DFT results

Formula; Space group; System; Functional; Remark; Result
zinc-blende InP; F-43m; Tc on In's site, net spin 2 μB at charge +2 and 1 μB at charge +1; HISS; such values missed their lab check; "classical (Franck-Condon) emission energy for radiative electron capture at charge +2 1.54 eV; vertical photoionization energy for hole emission from charge state +2 0.19 eV"
4H-SiC; P6₃mc; Mg_Si–V_Si pair, kk configuration on Si sites, total magnetic moment 0 μ_B for q = 0 and 1 μ_B for q = -1, metastable configuration for q = 0; r²SCAN; "the same atoms are lower as another defect; may be a broken-symmetry spin state; such energies were too low in their lab check"; "classical (Franck-Condon) emission energy for radiative electron capture at charge 0 1.91 eV; vertical optical ionization energy, electron to the conduction band, initial charge state -1 2.37 eV; vertical emission energy for radiative capture of a hole by the defect in charge state -1 0.23 eV; vertical photoionization energy for hole emission from charge state 0 0.69 eV"
HfZrO₄; Pc; Rh_Hf, total spin moment of 1 μB in the 0 charge state and 0 μB in the -1 charge state; DD-r²SCAN; "the host also self-traps holes; such values missed their lab check"; "vertical emission energy for radiative capture of a hole by the defect in charge state -1 1.35 eV; vertical photoionization energy for hole emission from charge state 0 3.20 eV"
A-La₂O₃; -; C_La, spin-polarized, total moment 1 μB at charge state -2 and 2 μB at charge state -3, not the lowest-energy structure but a metastable one at charge state -2; HISS; "one charge is never the lowest (negative U); the same atoms are lower as another defect; such values missed their lab check"; "classical (Franck-Condon) emission energy for radiative electron capture at charge -2 0.52 eV; vertical optical ionization energy, electron to the conduction band, initial charge state -3 3.24 eV"
monoclinic HfO₂; P2₁/c; Ti_Hf–Hᵢ pair, spin-polarized, total moment 0 μB at charge state -1 and 1 μB at charge state -2, not the lowest-energy structure but a metastable one at charge state -1; HSE06; "one charge is never the lowest (negative U); the pair isn't bound at some charges; the host also self-traps holes; such energies were too low in their lab check"; "vertical emission energy for radiative capture of a hole by the defect in charge state -2 2.88 eV; vertical photoionization energy for hole emission from charge state -1 5.01 eV"
beta-Ga2O3; C2/m; Ir on Ga's site, on the Ga site with 6 O neighbours at a mean 2.00 Å, net spin 1 μB at charge +1 and 0 μB at charge 0; DD-r²SCAN; "the host also self-traps holes; such values missed their lab check"; "vertical emission energy for radiative capture of a hole by the defect in charge state 0 2.12 eV; vertical photoionization energy for hole emission from charge state +1 3.78 eV"
GaN; -; As_N–Nᵢ pair, total spin moment of 1 μB in the 0 charge state and 0 μB in the -1 charge state; DD-r²SCAN; "the pair isn't bound at some charges; such values missed their lab check"; "classical (Franck-Condon) emission energy for radiative electron capture at charge 0 0.13 eV; vertical optical ionization energy, electron to the conduction band, initial charge state -1 1.27 eV; vertical emission energy for radiative capture of a hole by the defect in charge state -1 2.42 eV; vertical photoionization energy for hole emission from charge state 0 3.56 eV"
Si; -; B_Si–Se_Si pair, total spin moment of 0 μB in the +1 charge state and 1 μB in the 0 charge state; HSE06; such energies were too low in their lab check; "classical (Franck-Condon) emission energy for radiative electron capture at charge +1 0.24 eV; vertical optical ionization energy, electron to the conduction band, initial charge state 0 0.30 eV; vertical emission energy for radiative capture of a hole by the defect in charge state 0 0.84 eV; vertical photoionization energy for hole emission from charge state +1 0.90 eV"
zircon-type HfSiO₄; -; B_Si, total spin moment of 2 μB in the +1 charge state and 1 μB in the 0 charge state; r²SCAN; "the same atoms are lower as another defect; one charge would lose its carrier to a band; such energies were too low in their lab check"; "classical (Franck-Condon) emission energy for radiative electron capture at charge +1 5.33 eV; vertical photoionization energy for hole emission from charge state +1 0.67 eV"
beta-Si₃N₄; -; Taᵢ, total spin moment of 2 μB in the +1 charge state and 1 μB in the 0 charge state; HSE06; such energies were too low in their lab check; "classical (Franck-Condon) emission energy for radiative electron capture at charge +1 1.45 eV; vertical optical ionization energy, electron to the conduction band, initial charge state 0 2.69 eV; vertical emission energy for radiative capture of a hole by the defect in charge state 0 3.08 eV; vertical photoionization energy for hole emission from charge state +1 4.32 eV"
rutile SnO₂; -; Ca_Sn, total spin moment of 1 μB in the -1 charge state and 0 μB in the -2 charge state; r²SCAN; such energies were too low in their lab check; "classical (Franck-Condon) emission energy for radiative electron capture at charge -1 0.92 eV; vertical optical ionization energy, electron to the conduction band, initial charge state -2 1.60 eV; vertical emission energy for radiative capture of a hole by the defect in charge state -2 0.17 eV; vertical photoionization energy for hole emission from charge state -1 0.86 eV"
sapphire (Al₂O₃); -; V_O–V_O pair, total spin moment of 1 μB in the +1 charge state and 0 μB in the 0 charge state; HISS; such values missed their lab check; "classical (Franck-Condon) emission energy for radiative electron capture at charge +1 3.15 eV; vertical optical ionization energy, electron to the conduction band, initial charge state 0 5.61 eV; vertical emission energy for radiative capture of a hole by the defect in charge state 0 3.83 eV; vertical photoionization energy for hole emission from charge state +1 6.30 eV"
baddeleyite (ZrO₂); -; Ag_Zr, total spin moment of 1 μB in the -2 charge state and 0 μB in the -3 charge state; HISS; such values missed their lab check; "classical (Franck-Condon) emission energy for radiative electron capture at charge -2 1.41 eV; vertical optical ionization energy, electron to the conduction band, initial charge state -3 4.04 eV"
bixbyite In₂O₃; -; Zn_In–V_In pair, 6-fold O-coordinated In site (mean distance 2.18 Å) and 6-fold O-coordinated In site (mean distance 2.19 Å), total magnetic moment 4 μB for q = +2 and 3 μB for q = +1; HSE06; "the same atoms are lower as another defect; the spin is unsure; such energies were too low in their lab check"; classical (Franck-Condon) emission energy for radiative electron capture at charge +2 1.10 eV
low quartz (SiO₂); -; C_O–V_O pair, spin-polarized, total moment 1 μB at charge state +3 and 0 μB at charge state +2, not the lowest-energy structure but a metastable one at charge state +2; HISS; "one charge is never the lowest (negative U); a lower electronic state was found; the pair isn't bound at some charges; an unsure charge correction; such values missed their lab check"; "classical (Franck-Condon) emission energy for radiative electron capture at charge +3 3.82 eV; vertical optical ionization energy, electron to the conduction band, initial charge state +2 8.56 eV; vertical emission energy for radiative capture of a hole by the defect in charge state +2 0.41 eV; vertical photoionization energy for hole emission from charge state +3 5.16 eV"
zinc-blende ZnS; F-43m; Cr on Zn's site, net spin 4 μB at charge 0 and 5 μB at charge -1; r²SCAN; such energies were too low in their lab check; "classical (Franck-Condon) emission energy for radiative electron capture at charge 0 0.33 eV; vertical optical ionization energy, electron to the conduction band, initial charge state -1 0.85 eV; vertical emission energy for radiative capture of a hole by the defect in charge state -1 1.86 eV; vertical photoionization energy for hole emission from charge state 0 2.38 eV"